Simulation summary

GGA-PBEsol gives ordered PbTe0.5S0.5 (Imma) (at the lattice parameters of In2TeS) a density of states within about 0.2 eV of the Fermi level of 0.261 states/eV per atom.